Computed values

At the r²SCAN level, BMgPd6Sn (F-43m, cubic) shows a net magnetization of 0.00 μ_B/atom.
At the GGA-PBEsol level, B4HfTa (Immm, orthorhombic) shows a net magnetization of 0.00 μ_B/atom.
According to r²SCAN, As6Ge6Na (C2/m, monoclinic) has a net magnetization of 0.00 μ_B/atom.
At the r²SCAN level, Li4Si (I4/m) shows a net magnetization of 0.00 μ_B/atom.
According to r2SCAN+rVV10, B2O6RhSc (R-3, rhombohedral) has a net magnetization of 0.00 μ_B/atom.
According to r2SCAN+rVV10, Lu2SbO2 (I4/mmm) has a net magnetization of 0.00 μ_B/atom.
At the GGA-PBE level, Au4Li2Y (I4/mmm, tetragonal) shows a net magnetization of 0.00 μ_B/atom.
At the r²SCAN level, BTaTi (Fmmm, orthorhombic) shows a net magnetization of 0.00 μ_B/atom.
At the r2SCAN+rVV10 level, Cs2Se5Si2 (C2/c, monoclinic) shows a net magnetization of 0.00 μ_B/atom.
At the r²SCAN level, LuIrB2 (Pnma) shows a net magnetization of 0.00 μ_B/atom.
According to GGA-PBEsol, LaLiPd2 (Fm-3m, cubic) has a net magnetization of 0.00 μ_B/atom.
At the r2SCAN+rVV10 level, Mo2S9TeZr3 (P312, trigonal) shows a net magnetization of 0.00 μ_B/atom.
According to r²SCAN, PRh (Pnma, orthorhombic) has a net magnetization of 0.00 μ_B/atom.
At the r²SCAN level, Au2CdNb5 (P4/mmm, tetragonal) shows a net magnetization of 0.00 μ_B/atom.
At the r²SCAN level, low-temperature monoclinic BaBiO3 (P21/c, monoclinic) shows a net magnetization of 0.00 μ_B/atom.
At the r2SCAN+rVV10 level, O2SbSc2 (I4/mmm, tetragonal) shows a net magnetization of 0.00 μ_B/atom.
At the r2SCAN+rVV10 level, CoTaTe2 (P3m1, trigonal) shows a net magnetization of 0.00 μ_B/atom.
At the r2SCAN+D4 level, BrGa2I (P-1, triclinic) shows a net magnetization of 0.00 μ_B/atom.
At the r²SCAN level, O3W (I41md, tetragonal) shows a net magnetization of 0.00 μ_B/atom.
At the GGA-PBEsol level, Rh2YZn3 (Pmma, orthorhombic) shows a net magnetization of 0.00 μ_B/atom.
According to r²SCAN, Hf2PdTa3 (P4/mmm, tetragonal) has a net magnetization of 0.00 μ_B/atom.
At the r²SCAN level, Li2Mg2O6Te (C2/m, monoclinic) shows a net magnetization of 0.00 μ_B/atom.
According to r2SCAN+rVV10, BrInS (Pmmn, orthorhombic) has a net magnetization of 0.00 μ_B/atom.
According to r²SCAN, AgF3TeTh (R3m, rhombohedral) has a net magnetization of 0.00 μ_B/atom.
According to r²SCAN, BaOs4Bi12 (Im-3) has a net magnetization of 0.00 μ_B/atom.
According to r²SCAN, Ca2Cu2Ga (Immm, orthorhombic) has a net magnetization of 0.00 μ_B/atom.
At the PBE0 level, CCsF2O3Sb (P1, triclinic) shows a net magnetization of 0.00 μ_B/atom.
At the r2SCAN+rVV10 level, AgAsMn (P4/nmm, tetragonal) shows a net magnetization of 0.00 μ_B/atom.
At the r²SCAN level, BiNaP2S6 (P21, monoclinic) shows a net magnetization of 0.00 μ_B/atom.
At the r²SCAN level, O9P2Sn4 (I-4, tetragonal) shows a net magnetization of 0.00 μ_B/atom.
According to r²SCAN, HgK2O7P2 (C2/c, monoclinic) has a net magnetization of 0.00 μ_B/atom.
According to r2SCAN+rVV10, Ba2Sn (Pnma, orthorhombic) has a net magnetization of 0.00 μ_B/atom.